Si: the Si(001) surface with 1 C, 3 O and 2 H added, structure c2b8c0
functional: PBEsol
energy from the start: -5.45 eV